Computed values

Formula	Case	Method	Remark	Result
hydroxylated monoclinic ZrO2(-111), with 4.5 bridging OH per nm²	Si atom (bonded to O and 3 C) of intact adsorbed SiMe3(OMe), coverage 0.75 per nm²	r2SCAN+rVV10	a bond of the surface opens	length of the Si–O bond 1.71 angstrom; smallest bond length d(Si–C) 1.85 angstrom; largest bond length d(Si–C) 1.87 angstrom; height h above the top non-H atom of the adsorbate-free slab 2.1 angstrom
amorphous Si2N2O with 1.7 NH2, 3.4 OH and 3.4 NH per nm²	surface Si atom (bonded to O and 2 N, and to O of the adsorbate; 1.9 Å below the adsorbate-free surface's top heavy atom) beside adsorbed atomic O, coverage 0.85 per nm²	r2SCAN+rVV10	one small patch, and a learned potential made the glass; the surface is metastable, as it has a lower form; a bond of the surface opens	length of the Si–O bond 1.63 angstrom; smallest bond length d(Si–N) 1.67 angstrom; largest bond length d(Si–N) 1.75 angstrom; surface–adsorbate Si–O bond length 1.67 angstrom